Calculated properties

Within r²SCAN, Sn_In + F near the interface of amorphous HfO2 on amorphous In2O3 (3.0 Å into the amorphous In2O3 from interface 1) (remark: one site in one model; a metastable level in HSE06; the glass itself may hold the carrier; the same calculation in HSE06 missed its lab check) is found to have a (+1/0) charge transition level above the a-In2O3 VBM of 0.14 eV.